First-principles data

A (10-10) slab of LiOsF6 (R-3, No. 148) (thickness t = 4.6 Å) was studied in PBEsol+SOC (remark: doubtful: it includes the strain energy of another functional's geometry), where its surface energy σ equals 0.15 J/m².